Simulation summary

r²SCAN predicts that YNiC (space group I41md) has an E_f of -0.22 eV/atom. HSE predicts that RbKSe (space group Pnma) has a calculated min. direct gap of 3.00 eV. r²SCAN predicts that KSnH3 (space group R3m) has a net magnetization of 0.00 μB per atom. GGA-PBEsol predicts that Ag2AsBaGe (space group I4mm) has an electrical resistivity at 300 K of 21.7 uOhm cm. r²SCAN+rVV10 predicts that Br3Cl2F3 (space group P1) has a calculated Kane energy parameter of the lowest vertical band-to-band transition of 0.02 eV. r²SCAN predicts that Y2Ge3 (space group Immm) has a net magnetization of 0.00 μB per atom. r²SCAN predicts that PbBeO2 (space group C2221) has a theoretical density of 7.26 g/cm³ and a formation energy ΔEcp relative to the most competing phases of 255 meV atom⁻¹. DD-r²SCANH with spin-orbit coupling gives K2NiF4-type Ba2O4Zr a DD-r2SCANH minimum direct gap minus fundamental gap of 0.16 eV.